{"compound": "rhombohedral PdLiAl₄", "space_group": "R3̄m", "system": "at 7.5 gigapascals", "method": "DFT (PBE)", "N(E) within ~0.2 eV of E_F [states/eV per atom]": 0.348}
{"compound": "hexagonal In₅AgTe₃", "space_group": "P6̄2m", "system": "lattice parameters set to Na₅AgTe₃ values", "method": "DFT (PBE)", "N(E) within ~0.2 eV of E_F [states/eV per atom]": 0.376}
{"compound": "hexagonal Ni₂Ge", "space_group": "P6₃/mmc", "system": "lattice parameters set to Ni₂Si values", "method": "DFT (PBEsol)", "remark": "doubtful: the average over energy may be far from the value at the Fermi level itself, and can even change the other way", "N(E) within ~0.2 eV of E_F [states/eV per atom]": 0.547}
{"compound": "orthorhombic Y₂Zr₃Al₃", "space_group": "Amm2", "method": "DFT (PBE)", "N(E) within ~0.2 eV of E_F [states/eV per atom]": 0.843}